First-principles data

sodium silver scandium chloride (NaAg₂ScCl₆) [R3̄, No. 148], uniaxial strain ε = -2% along [11̄00] | r²SCAN | ΔE vs. the undeformed cell: 0.855 meV atom⁻¹ | stress along the uniaxial loading direction (positive for tension): -0.568 GPa
MgZnO2 [P-4m2], +1% uniaxial strain along [001] | BLYP | ΔE vs. the undeformed cell: 0.299 meV atom⁻¹ | stress along the uniaxial loading direction (positive for tension): 0.753 GPa
β-V₂O₅ [P2₁/m, No. 11], biaxially strained by -2.4% in the (001) plane | PET-OMAD-S+D3(BJ) (machine-learned potential) | ΔE vs. the undeformed cell: 10.77 meV atom⁻¹ | mean in-plane stress (negative in compression): -6.594 GPa
magnesium zirconium nitride (MgZrN₂) [I4₁/amd, No. 141], biaxially strained by -1% in the (001) plane | PET-MAD-S 1.6 (machine-learned potential) | ΔE vs. the undeformed cell: 3.247 meV atom⁻¹ | mean in-plane stress (negative in compression): -4.629 GPa
Ag₃AuTeSe [R3, No. 146], biaxially strained by -0.8% in the (0001) plane | revTPSS | ΔE vs. the undeformed cell: 0.907 meV atom⁻¹ | mean in-plane stress (negative in compression): -0.751 GPa
γ-CsPbI₃, biaxially strained by +1% in the (001) plane | r²SCAN | ΔE vs. the undeformed cell: 0.627 meV atom⁻¹ | mean in-plane stress (negative in compression): 0.208 GPa
Zr-Ni-Ag compound ZrNi₄Ag [F4̄3m, No. 216], biaxially strained by -1.2% in the (001) plane | PET-OMAD-S (machine-learned potential) | ΔE vs. the undeformed cell: 3.478 meV atom⁻¹ | mean in-plane stress (negative in compression): -3.708 GPa
ordered Sr₀.₅Ca₀.₅O [I4₁/amd, No. 141], uniaxial strain ε = -1.5% along [110] | r²SCAN | ΔE vs. the undeformed cell: 1.791 meV atom⁻¹ | stress along the uniaxial loading direction (positive for tension): -2.480 GPa